First-principles data

Rb2MgSiTe2Se2 (Fmm2) was studied in DFT-HSE06, where its theoretical energy band gap equals 2.59 eV.
Within DFT-r2SCAN, Fe3Co4Zn (I41/amd) is found to have a V/N of 11.4 A^3/atom.